Computed values

According to ωB97X-D3(BJ), the reactant complex of the gas-phase reaction Si(CH3)3(NHSi(CH3)3) + Si(NH2)(OSiH3)3 → Si(CH3)3(NH2) + Si(CH3)3(NHSi(OSiH3)3) (singlet; second reactant: a molecular model of an amino group on oxide; surface modeled: silicon oxynitride) has a Si-N distance (shorter bond that the reaction breaks) of 1.69 Å, a Si-N Mayer bond order (shorter bond that the reaction breaks) of 1.29, a Si-N distance (longer bond that the reaction breaks) of 1.74 Å, a Si-N Mayer bond order (longer bond that the reaction breaks) of 1.03, a Si···N separation for the shorter bond made in the reaction of 3.76 Å and a Si-N Mayer index, shorter of the reaction's new bonds of 0.00.

According to B3LYP-D4/C-PCM, the third intermediate in the aqueous cleavage of the Si-N bond of SiF3-NHSiH3 (a cluster model of silicon nitride) by F⁻ (6 further explicit waters, etchant at 1 mol/L, associative path; at this point: adduct) has an interatomic distance r(Si-N) for the bond to the departing group of 1.960 Å, an internuclear separation R(Si–O) of the new bond of 1.819 Å and an angle between the newly formed bond and the leaving-group bond of 90 °.

According to B3LYP-D4/C-PCM, the third intermediate in the aqueous cleavage of the Si-N bond of Si(NH2)F2-N(SiH3)2 (a cluster model of silicon nitride) by HF with H3PO4 (3 further explicit waters, etchant at 1 mol/L, its parts already together, associative path; at this point: adduct) has an interatomic distance r(Si-N) for the bond to the departing group of 1.973 Å, an internuclear separation R(Si–O) of the new bond of 1.740 Å and an angle between the newly formed bond and the leaving-group bond of 92 °.

At the B3LYP-D4/C-PCM level, the second transition state in the aqueous cleavage of the Si-N bond of Si(OH)3-NH2 (a cluster model of silicon nitride) by HF (no further explicit waters, etchant at 1 mol/L, associative path; at this point: Si-N breaks) shows an interatomic distance r(Si-N) for the bond to the departing group of 2.780 Å and a magnitude of the unstable-mode frequency of 151 cm-1.

According to B3LYP-D4/C-PCM, the intermediate in the aqueous cleavage of the Si-N bond of Si(NH2)2(OH)-N(SiH3)2 (a cluster model of silicon nitride) by OH⁻ with N(CH3)4⁺ (3 further explicit waters, etchant at 1 mol/L, its parts already together, associative path; at this point: adduct) has an interatomic distance r(Si-N) for the bond to the departing group of 1.795 Å.

At the B3LYP-D4/C-PCM level, the first transition state in the aqueous cleavage of the Si-N bond of Si(CH2SiH3)(OH)2-NHSiH3 (a cluster model of SiCN) by HF with H3PO4 (3 further explicit waters, etchant at 1 mol/L, its parts already together, associative path; at this point: Si-F forms and H transfer) shows an interatomic distance r(Si-N) for the bond to the departing group of 1.914 Å, a magnitude of the unstable-mode frequency of 222 cm-1, a r(Si–F, forming) of 2.295 Å and a ∠(forming bond, bond to LG) of 177 °.

At the B3LYP-D4/C-PCM level, the second intermediate of Si–N bond hydrolysis assisted by H3PO4 in SiF3–NHBH2 (SiBN cluster model) in aqueous solution (3 further explicit waters, etchant at 1 mol/L, associative path; at this point: adduct) shows an interatomic distance r(Si-N) for the bond to the departing group of 1.747 Å, an internuclear separation R(Si–O) of the new bond of 1.696 Å and an angle between the newly formed bond and the leaving-group bond of 125 °.

At the B3LYP-D4/C-PCM level, the sixth transition state in the aqueous cleavage of the Si-N bond of Si(NH2)3-NHBH2 (a cluster model of SiBN) by water (helped by H3PO4) (3 further explicit waters, etchant at 1 mol/L, associative path; at this point: Si-N breaks) shows an interatomic distance r(Si-N) for the bond to the departing group of 2.394 Å and a magnitude of the unstable-mode frequency of 140 cm-1.